Computed values

Calculations on TaZr2SiC4 (P3m1) (at 4.5 GPa) with HSE12s yield a density of states within about 0.2 eV of the Fermi level of 0.404 states/eV per atom. With hybrid DFT (HSE06), we obtain for MnCo2Pd (#99) a density of states within about 0.2 eV of the Fermi level of 0.290 states/eV per atom, a spin polarisation near the Fermi level of -31.15 % and a largest spin moment on one atom of 4.084 μB.